First-principles data

When a surface Ru atom (bonded to 6 Al and 4 Ru, and to C and Ga of the adsorbate; 0.2 Å above the adsorbate-free surface's top heavy atom; one of 2 alike) beside intact adsorbed GaMe3 on bare RuAl(110) (coverage 1.00 per nm²) is calculated with r²SCAN+rVV10 (remark: at best metastable, as a reacted form is lower), the shortest Ru–Al bond length is 2.56 angstrom, the maximum Ru–Al bond length is 2.67 angstrom, the minimum Ru–Ru bond length is 2.91 angstrom, the longest Ru–Ru bond length is 3.10 angstrom, the distance from surface Ru to the bonded C atom of the adsorbate is 2.57 angstrom and the distance from surface Ru to the bonded Ga atom of the adsorbate is 2.63 angstrom.